Computed values

the reaction AlH3(N(CH3)3)* → AlH3* + N(CH3)3* on Mo(110) precovered with 10.7 O per nm², 1.12 nm² cell
functional: harmonic transition-state theory on rev-vdW-DF2
remark: this method missed its lab check on clean surfaces' barriers; the layer rearranges into a higher form than its reference, and a lower one may exist; an adsorbed state may be short-lived; it may split as it lands; the layer has a lower arrangement that the search missed; only an estimate, as no saddle converged; may be too fast, as any rise to the separated fragments isn't counted; further bonds break past the saddle
log10 of the rate constant of the forward reaction in s⁻¹ at 200 °C: 2.4
log10 of the rate constant of the forward reaction in s⁻¹ at 300 °C: 4.5
log10 of the rate constant of the forward reaction in s⁻¹ at 400 °C: 6.0

the reaction CHCCCHCHO* + O* → CHCCCHCO* + OH* on Ir(100)
functional: harmonic transition-state theory on r²SCAN+rVV10//rev-vdW-DF2
remark: the same calculation in rev-vdW-DF2 missed its lab check on barriers
log10 k_fwd (s⁻¹ per site, unit coverages) at 200 °C: 2.4
log10 k_fwd (s⁻¹ per site, unit coverages) at 300 °C: 4.2
log10 k_fwd (s⁻¹ per site, unit coverages) at 400 °C: 5.6